compound & symmetry & functional & result \\
\hline
RbKMg2Bi2 & P4mm & r2SCAN+rVV10 & hole eff. mass (ab plane) 0.36 mₑ; m$_h$* along c 14 mₑ \\
IrRh$_5$ & C2/m & r²SCAN & average net Bader charge per Rh atom 0.03 e; average net Bader charge per Ir atom -0.15 e \\
Ca3Cu2Ga4 & C2/m & r²SCAN & D(E$_F$) 0.48 per eV per atom \\
Cu$_2$RhTa & I$\bar{4}$m2 & r²SCAN & cell volume per atom 13.6 Å³/atom \\
CeRb$_2$I$_6$ & P2$_1$/c & r2SCAN+rVV10 & average net Bader charge per Rb atom 0.84 e; average net Bader charge per Ce atom 1.85 e; average net Bader charge per I atom -0.59 e \\
Al$_2$Au$_2$Cu & Pmmn & r²SCAN & ΔH$_f$ -0.29 eV/atom \\
Zn$_3$Fe & P6$_3$/mmc & r²SCAN & ε$_2$^inter(0.5 eV) 78; ε$_2$^inter(0.75 eV) 59; ε$_2$^inter(1 eV) 41; ε$_2$^inter(1.25 eV) 38; ε$_2$^inter(1.5 eV) 28; ε$_2$^inter(2 eV) 23 \\
C$_6$H$_8$N$_2$O$_6$ & P$\bar{1}$ & r2SCAN+rVV10 & hole effective mass at 22° from the normal to the ac plane 16 mₑ; m$_h$* at 19° from [1$\bar{1}$1] 23 mₑ \\